Calculated properties

Formula  Space group  Case  Theory  Remark  Result
SrIrH7  P212121, no. 19  -  DFT-HSE06  -  calculated band gap 4.19 eV
LiCdBS3  P1, no. 1  wavelength: 1550  at 1550 nm, r2SCAN carried to HSE06's gap by Miller's rule  -  largest phase-matched effective d at 1550 nm 15.60 pm/V; phase-matched d²/n³ at 1550 nm 23.83 pm²/V²; powder's d at 1550 nm 11.37 pm/V; largest d for like polarisations at 1550 nm 18.43 pm/V
HoAl2  Fd-3m  -  PBEsol, at 300 K with vibrations  -  volume at 300 K with vibrations by PBEsol 19.76 Å³ per atom
Rb2NbVO6  P21/m, no. 11  -  DFT-r2SCAN  -  calculated band gap 3.64 eV
Ge2ClF3  C2221, no. 20  -  r2SCAN+rVV10  -  volume 18.8 Å³/atom
BaTaNbO6  P2, no. 3  -  DFT-r2SCAN  -  net magnetic moment 0.00 μB/atom
LiMgAgSn  F-43m  -  DFT-PBEsol  -  formation energy -0.29 eV/atom
Th6Pd5Au3  R3  -  DFT-r2SCAN  -  density 12.74 g/cm³; energy above competing phases 5 meV/atom; cohesive energy 5.53 eV/atom; states at Fermi level 0.74 per eV per atom
HgIn  R-3m, no. 166  -  DFT-r2SCAN  -  density 10.16 g/cm³; cohesive energy 1.45 eV/atom; states at Fermi level 0.43 per eV per atom
TiTcRuSb  P4/nmm  -  r2SCAN+rVV10  -  formation energy -0.55 eV/atom
CoAlO3  R3c  -  DFT-r2SCAN  -  volume 8.5 Å³/atom
L10 PtCd  -  -  DFT-r2SCAN  -  resistivity at 300 K of a square wire 8 nm wide in r2SCAN 14.8 μΩ cm
YFe2B2  I4/mmm, no. 139  -  DFT-r2SCAN  the magnetic order is undecided  largest atomic moment 1.71 μB; magnetisation 0.58 T; size of the spin polarisation at Fermi level 5 %; lead of parallel spins over the best other order 0.0 meV per magnetic atom
YScSe2  P63/mmc, no. 194  -  DFT-r2SCAN  the magnetic order is undecided  largest atomic moment 0.24 μB; magnetisation 0.11 T; size of the spin polarisation at Fermi level 13 %; lead of parallel spins over the best other order 2 meV per magnetic atom
LaPdGe3  I4mm  -  DFT-r2SCAN  -  density 7.58 g/cm³; energy above competing phases 2 meV/atom; cohesive energy 4.64 eV/atom; states at Fermi level 0.23 per eV per atom
YAuSn  P63mc, no. 186  -  r2SCAN, from the Fermi surface  -  mean plasma frequency 1.54 eV
Cd(NH3)2Br2  C2/m, no. 12  -  r2SCAN+D4  -  volume 13.4 Å³/atom
Sn3AsBr3  R3m, no. 160  -  DD-RSH-CAM with spin-orbit coupling  -  calculated band gap 0.96 eV
HgZnGeSe4  I-4  -  r2SCAN+rVV10  -  density-of-states mass of the electrons 0.14 mₑ; electron mass in the lightest direction 0.14 mₑ; electron mass in the heaviest direction 0.16 mₑ; electrons' distance to the next band at their edge 1.36 eV; density-of-states mass of the holes 2.01 mₑ; hole mass in the lightest direction 0.56 mₑ
Ti4Hg2ON  P-3m1, no. 164  -  DFT-r2SCAN  -  calculated band gap 0.00 eV
vacancy-ordered double perovskite Cs2PtCl6  -  -  r2SCAN+rVV10  -  formation energy -1.59 eV/atom
K14Cd9Tl21  P-62m, no. 189  -  DFT-r2SCAN  -  net magnetic moment 0.00 μB/atom
NaSrNiGe  Cmcm, no. 63  -  DFT-r2SCAN  -  mean ε2 of the transitions between bands from 800 to 2500 nm 31.7; mean absorption of a small sphere in water from 700 to 1350 nm 8.0 μm² per μm³; mean absorption of a small sphere in water from 400 to 700 nm 48.7 μm² per μm³
InGaO3  R3c, no. 161  -  DFT-r2SCAN  -  density-of-states mass of the electrons 0.22 mₑ; electron mass in the lightest direction 0.22 mₑ; electron mass in the heaviest direction 0.22 mₑ; electrons' distance to the next band at their edge 3.45 eV; density-of-states mass of the holes 9.50 mₑ; hole mass in the lightest direction 2.39 mₑ
NaBr3  R-3m, no. 166  -  DFT-r2SCAN  -  static dielectric constant 9.4
KBeB3N4  Pmc21  -  DFT-r2SCAN  -  formation energy -1.25 eV/atom
K4BeP2  R-3m  -  r2SCAN+rVV10  -  formation energy -0.51 eV/atom
TiMo2C  I4/mmm, no. 139  wavelength: 450, thickness: 10  DFT-PBE  -  least plasma energy over polarisations 3.95 eV; reflectance at 450 nm 52 %; plasmonic quality −ε1/ε2 at 450 nm 0.00; lightness L* 76; redness a* 2; yellowness b* -2
KTa2Se4  Imm2, no. 44  -  DFT-r2SCAN  -  formation energy -1.12 eV/atom
NaSnAs  P63mc, no. 186  -  r2SCAN+rVV10 with independent particles and r2SCAN+rVV10's gap  -  electronic permittivity by independent particles 11.07; spread of the onset of absorption between polarisations 0.66 eV
Pd9HgTlPb  I4mm, no. 107  -  DFT-r2SCAN  -  width of the hyperbolic range of photon energy 0.00 eV; chroma C* 3; lightness L* 81; redness a* 3; yellowness b* 2; least plasma energy over polarisations 3.39 eV
LiLuTl2  Fm-3m, no. 225  -  anisotropic Eliashberg theory in PBEsol  -  superconducting temperature by anisotropic Eliashberg theory 0.0 K